First-principles data

At the r2SCAN level, Ba3In2Si2 in Immm shows a 450 nm reflectance of 46 %, a 550 nm reflectance of 42 %, a 633 nm reflectance of 41 % and a 650 nm reflectance of 41 %. According to r2SCAN, MoNiAs₂ in P6₃/mmc has a 450 nm reflectance of 48 %, a 550 nm reflectance of 52 %, a 633 nm reflectance of 50 % and a 650 nm reflectance of 50 %.